AuAgIn, thin film exposing the (001) face, thickness ~9 Å, Sn replacing the outermost Au atoms / HSEsol (remark: doubtful) / density of states within about 0.2 eV of the Fermi level 0.265 states/eV per atom
VSe₂H (R3m) / r²SCAN+D3(BJ) / volume 14.9 Å³ per atom
BiSeBr, neutral bismuth-on-bromine antisite defect (Bi_Br) in a sheet, supercell of 36 atoms / HSE06 / calculated widest gap near the Fermi level 1.126 eV / calculated gap between filled and empty levels 1.126 eV / net spin moment of the cell 2 μB
orthorhombic CaZrO3 (Pnma), Gd substituting for Ca, 1 in 8 / PBEsol / lattice constant a 5.753 Å / lattice constant b 7.984 Å / lattice constant c 5.558 Å / mean distance from the doped site to its 8 nearest neighbours 2.504 Å / change in volume per atom 0.400 %
TaVMo, thin film exposing the (100) face, thickness: approx. 8 Å, indexing: ordered cell, substitution: Cr for outermost V / rMS-RPBEl / work function 3.53 eV
MoPd5 (Cmmm) / HSE06 / density of states within about 0.2 eV of the Fermi level 0.554 states/eV per atom
FePd₂SeS (Ima2) / PET-OMat-S (machine-learned potential) / bulk modulus 116 GPa
CsAu₂P (Cmcm) / PBEsol / volume 30.7 Å³ per atom
Cd₂TiO₄ (P4₃22) / vdW-DF-cx (remark: doubtful: it includes the strain energy of another functional's geometry) / formation energy -2.22 eV per atom
In5Ga3Se8 (Pm), Sb substituting for Se (site 8 of 8), 1 in 16 / r²SCAN+D3(BJ) / lattice constant a 6.811 Å / lattice constant b 3.935 Å / lattice constant c 16.67 Å / mean distance from the doped site to its 3 nearest neighbours 2.787 Å / change in volume per atom 1.118 %
Mg3Cd4ZnO8 (Pmm2), neutral Mg vacancy (site 2 of 2), 32-atom cell, from the pure elements / HSE06 (remark: doubtful: it includes the strain energy of another functional's geometry) / formation energy 8.56 eV
Sc5Co (C2/m), (100) surface, 5.1 Å film / r2SCAN / surface energy 1.18 J/m²
AgCu5 (Amm2), (010) surface, 6.6 Å film / HSE06 / work function 4.17 eV
RaAg₂SiSe₄ (I222), (100) surface plane, 10.3 Å thick / r2SCAN (remark: doubtful: the cells may differ in a second way, such as a distortion that only some of them made, so their differences needn't come from the stated change) / surface energy 0.38 J/m²
Ti₅Mn₄Fe (P4/mmm) / PET-OMat-S (machine-learned potential) (remark: without LO-TO splitting) / highest zone-center phonon 323 cm⁻¹
RbHS (P2₁/m), (010) surface plane, 5.0 Å thick / PBEsol+D3(BJ) / calculated smallest direct gap 3.375 eV
Mg₆ZnAl (P-6m2), neutral missing zinc atom (v_Zn), 48-atom supercell, referenced to the pure elements / SG4 / formation energy 0.91 eV
Cu₂ZnGeS₂Te₂ (P1) / PBEsol / volume 22.1 Å³ per atom
TaNb2Mo3 (Amm2), (010) surface, 9.6 Å film / HSEsol / density of states within about 0.2 eV of the Fermi level 0.747 states/eV per atom
RbNaCdO₂ (C2/c), (001) surface plane, 9.6 Å thick / MACE-MPA-0 (machine-learned potential) / surface energy 0.47 J/m²
NbS (P-3m1), indium-on-niobium substitution (In_Nb), 1 in every 18 substituted / r²SCAN+D3(BJ)-ATM+SOC / density of states within about 0.4 eV of the Fermi level 0.557 states/eV per atom
CaY₄Pt₅ (P4/mmm) / r²SCAN+SOC / density of states within about 0.2 eV of the Fermi level 0.469 states/eV per atom
MgLaCu (P-62m), (10-10) surface plane, 6.6 Å thick / LDA / work function 3.08 eV
TaNbVW (F-43m), (110) surface plane, 11.2 Å thick / PBEsol / work function 4.76 eV
K₂GeI₄ (Fmmm) / PET-MAD-S 1.6+D3(BJ) (machine-learned potential) / volume 42.1 Å³ per atom
LaNiAl (P2₁/c), silicon-on-aluminum substitution (Si_Al), 1 in every 8 substituted / HSE06 / density of states within about 0.4 eV of the Fermi level 0.422 states/eV per atom
Zr₆GaBi (Pm-3), hafnium-on-zirconium substitution (Hf_Zr), 1 in every 24 substituted / BEEF-vdW (remark: doubtful: it includes the strain energy of another functional's geometry) / substitution energy 0.23 eV
antifluorite Mg2Ge (Fm-3m), (110) surface, 11.2 Å film / HSE06 (remark: doubtful: it includes the strain energy of another functional's geometry) / surface energy 0.84 J/m²
Fe₄Co₅Ni₇ (P2/m), neutral missing iron atom (v_Fe) (site 3 of 4), 32-atom supercell, referenced to the pure elements / HSE06 (remark: doubtful: it includes the strain energy of another functional's geometry) / formation energy 2.01 eV
K₂PtAs₂ (C2/c), neutral native arsenic interstitial (Asᵢ), supercell of 30 atoms / r2SCAN / net spin moment of the cell 1 μB / largest spin moment on one atom 0.151 μB
Y₂RhZn₆ (P-3m1), (11-20) surface plane, 11.1 Å thick / PBEsol / surface energy 1.40 J/m²
Ta3Mo3C4 (P4mm) / r2SCAN / lattice constant a 3.117 Å / lattice constant c 12.55 Å / density 11.96 g/cm³ / mean distance to the nearest neighbour 2.112 Å / shortest distance between two atoms 2.052 Å